Simulation summary

Zr4InGe [P4/mcc, no. 124], neutral V_Zr, 24-atom supercell, referenced to the pure elements by DFT (LDA) (remark: doubtful: it includes the strain energy of another functional's geometry) => energy of formation 3.68 eV
HfTa2NbC4 [R3m, no. 160] by DFT-PBEsol => density of states within about 0.2 eV of the Fermi energy 0.291 states/eV per atom, polycrystalline shear modulus in the Voigt-Reuss-Hill approximation 221.9 GPa, E_VRH 538.7 GPa, single-crystal elastic constant C11 596.0 GPa, single-crystal elastic constant C12 154.4 GPa, single-crystal elastic constant C13 191.4 GPa